First-principles data

According to r2SCAN, a (10-11)-oriented trigonal BaRu2O6 surface (space group #162) has a surface formation energy of 0.75 J m⁻².

According to r2SCAN, a (10-11)-oriented rhombohedral BiTeF surface (space group #166) has a surface formation energy of 0.24 J m⁻².

At the r2SCAN level, chalcopyrite BeSiN2 (space group #122) shows an ε_inf of 4.29, a lowest optical phonon frequency ω_opt(Γ) of 457 cm⁻¹ and a wavenumber of the highest vibrational mode at the Brillouin zone center with TO–LO splitting of 1101 cm⁻¹.

In experiments on CoPt (phase not stated), the band gap is 0 eV (metallic, no gap). At the r2SCAN level, fct CoPt shows a calculated band gap of 0.00 eV.

At the r2SCAN level, Nb7O12F9 (space group R-3) (remark: the magnetic order is undecided) shows a maximum local moment m_max of 0.31 Bohr magnetons, a saturation magnetic polarisation Js of 0.05 T and a magnitude of the spin polarisation P at the Fermi energy of 92 %.

At the PBEsol level, trigonal Rb2NiZn6 (space group #150) shows a density of 4.29 g cm⁻³ and a D(EF) of 0.47 per eV per atom.

At the r2SCAN+rVV10 level, Rb3In3BiSb2 (space group P4/nmm) shows a density of 5.10 g cm⁻³, an energy relative to competing phases of 64 meV atom⁻¹, a cohesive energy (E_coh) of 2.48 eV per atom and a D(EF) of 0.28 per eV per atom.

According to r2SCAN, Sc3P2S (space group Immm) (spin-orbit: if heavy) has a minimum over directions of the phonon-limited resistivity ρ at room temperature (r2SCAN, with SOC correction if any) of 13.34 uOhm cm, a resistivity anisotropy ρ_max/ρ_min (r2SCAN, with any spin-orbit correction) of 1.07, a phonon-limited resistivity at 77 K from the Ziman formula (r2SCAN, including any spin-orbit correction) of 1.08 uOhm cm, a temperature coefficient of the phonon-limited resistivity at room temperature (r2SCAN, with any spin-orbit correction) of 0.409 % per K, a r2SCAN Drude scattering time τ of electrons at room temperature, including any SOC correction of 17.9 fs and an intraband plasma energy at the r2SCAN level of 4.43 eV.